Computed values

Li3Cu3Zn2Al6S14 (space group C222); HSE06 hybrid DFT; ΔEf: -1.14 eV atom⁻¹
NiMoP8 (space group P-31c, #163); r2SCAN meta-GGA; ΔEf: -0.31 eV atom⁻¹
Nd2NiGeO6 (space group P21/c); r2SCAN meta-GGA; ΔEf: -2.70 eV atom⁻¹
CuSO3F (space group C2/m, #12); r2SCAN meta-GGA; ΔEf: -1.25 eV atom⁻¹
V3Ge5As (space group C2, #5); r2SCAN meta-GGA; ΔEf: -0.12 eV atom⁻¹
CrFe3Co4 (space group R-3m); r2SCAN meta-GGA; ΔEf: -0.10 eV atom⁻¹
Ta4Pt2C3 (space group P-3m1); r2SCAN meta-GGA; ΔEf: -0.62 eV atom⁻¹
AuSc16Ge11 (space group P-4, #81); r2SCAN meta-GGA; ΔEf: -0.89 eV atom⁻¹
Zr (space group Cmcm, #63); r2SCAN meta-GGA; ΔEf: 0.02 eV atom⁻¹
TiPb3Ba4O12 (space group Im-3m, #229); HSE06 hybrid DFT; ΔEf: -2.05 eV atom⁻¹
SrBaO2 (space group P4/mmm, #123); HSE06 hybrid DFT; ΔEf: -2.61 eV atom⁻¹
HfTi2Pb2C2 (space group R-3m); r2SCAN meta-GGA; ΔEf: -0.64 eV atom⁻¹